First-principles data

HSE06-D3(BJ) on r2SCAN+rVV10 geometries gives a bilayer of GaSe-type GaInSe2 (Se-In-Ga-Se from the bottom) on ZrSe2 midway between AbC AbbA and AbC BccB stacking (sites lettered from the bottom, anions in capitals, strained to a common lattice) (remark: not checked against measurements; sensitive to the layer spacing, which this method didn't relax) an energy relative to AbC AbbA stacking of 34.10 meV per unit cell.